Crystal; Symmetry; Theory; Heat of formation [eV atom⁻¹]
Ba4Pd3Cu; Pmm2; r2SCAN+rVV10; -0.4